{"formula": "Ti3Mo2Pt", "sg": "P4/mmm", "case": "neutral Ti vacancy (VTi) (next to 4 Mo, 4 Pt and 6 Ti), 24-atom host supercell, chemical potentials taken from the elemental phases", "xc": "HSE", "remark": "doubtful: it includes the strain energy of another functional's geometry", "ΔEf [eV]": 3.76}
{"formula": "AlB2NSb2", "sg": "Cm", "xc": "HISS", "calculated band gap [eV]": 0.00}